First-principles data

hexagonal SnTaS₂ in P6₃/mmc, hexagonal by r²SCAN+rVV10 → density ρ 7.28 g/cm³, energy relative to the most stable decomposition products -19 meV atom⁻¹, energy of cohesion 5.46 eV atom⁻¹, total DOS at the Fermi energy 0.24 per eV per atom [experimental value: density = 7.31 g/cm³ (density from cell, neutron powder diffraction)]
MgMnSi in P4/nmm by r²SCAN → highest magnetic moment on any atom 3.30 μ_B, saturation magnetic polarisation Js 0.00 T, unsigned degree of spin polarisation at EF 0.0 %, energy of the lowest non-ferromagnetic order relative to the ferromagnetic state -76 meV per magnetic atom
rhombohedral LiYTe₂ in R3̄m, rhombohedral by r²SCAN+rVV10 → average volume per atom 28.5 Å³/atom
hexagonal Cu₆ZnSn in P6̄m2, hexagonal by r²SCAN → total magnetic moment per atom 0.00 Bohr magnetons per atom
Pd3In3Ga4 in Im-3m by r²SCAN+rVV10 → E_f -0.42 eV atom⁻¹
cubic La₃ThN₄ in Pm3̄m, cubic by GGA-PBE → density ρ 8.02 g/cm³, energy relative to the most stable decomposition products 20 meV atom⁻¹, energy of cohesion 6.37 eV atom⁻¹, total DOS at the Fermi energy 0.21 per eV per atom
rhombohedral Sr₂BiI in R3̄m, rhombohedral by r²SCAN+rVV10 → density ρ 5.27 g/cm³, energy relative to the most stable decomposition products 14 meV atom⁻¹, energy of cohesion 3.44 eV atom⁻¹
Ge: germanium with 1 F and 1 Ge added, in charge state +1, structure fe024a by r²SCAN → E_rel (start = 0) -0.25 eV